Simulation summary

Crystal; Symmetry; Theory; Remark; Energy of mixing from HfTiO and HfZrO in the P2/m structure [meV/atom]
Hf2ZrTiO2; C2/m; vdW-DF3-opt2; doubtful: it includes the strain energy of another functional's geometry; 27.70